Task: estimate the PBE0 result for Y5AlSi6O21 (space group C2).
Answer: electronic permittivity 2.96, lowest optical vibration at Γ 73 cm⁻¹ and highest vibration at Γ, with the longitudinal shift 1136 cm⁻¹

Q: What does r²SCAN+rVV10 give for Cd14GeTe16 (space group I-42m)?
A: The computed band gap is 1.10 eV.

Task: estimate the r2SCAN result for the (110) surface of Cs4Li4Cu2Ga2Se5S3 (space group P2).
Answer: surface energy 0.37 J/m2

Q: What does r2SCAN give for silicon monoselenide (space group Pnma) (ISPIN = 1)?
A: The density is 3.84 g/cm³ and the cohesive energy is 3.56 eV/atom.

Task: estimate the HSE06 result for La12AgCu11O36 (space group P-1) (remark: the magnetic order is undecided).
Answer: magnetic moment 0.00 μB/atom

Q: What does r²SCAN+rVV10 give for the (103) surface of niobium(II) sulfide (space group I41md)?
A: The surface energy is 1.50 J/m2.

Q: What does r2SCAN give for the (0001) surface of SrTa2N2 (space group R-3m)?
A: The surface energy is 1.00 J/m2.

Q: What does r2SCAN give for Ag10AuTc(PO4)4 (space group I-4) (remark: the magnetic order is undecided)?
A: The magnetic moment is 0.12 μB/atom.

Task: estimate the r²SCAN+rVV10 result for interstitial silver in MgCdSe2 (space group P-4m2) (remark: in a cell of 12 atoms).
Answer: volume that one added Ag atom takes up 18.7 Å³

Task: estimate the HSE06 result for NaGaTi2O6 (space group Cmcm).
Answer: computed band gap 4.80 eV

Task: estimate the HSE06 result for MgZnSiO4 (space group P4122).
Answer: magnetic moment 0.00 μB/atom

Q: What does r2SCAN give for Pr7In3O2 (space group Cmmm)?
A: The shear modulus is 35 GPa and the Young's modulus is 90 GPa.

Task: estimate the r²SCAN+rVV10 result for Hg3As4O12I2 (space group P-1).
Answer: volume 15.8 Å³/atom

Q: What does HSE06 give for Y2GaIrW2O12 (space group P21)?
A: The computed band gap is 2.34 eV.

Task: estimate the r2SCAN result for SrAl2C2 (space group P63/mmc).
Answer: energy of the cheapest swap of two unlike atoms 5.69 eV

Task: estimate the the study of a defect (r²SCAN, against HSE06's band edges) result for a zinc dopant on an aluminum site in AgAlSnSe4 (space group I-4).
Answer: defect's formation energy in mid-gap, under the growth that favours it 0.40 eV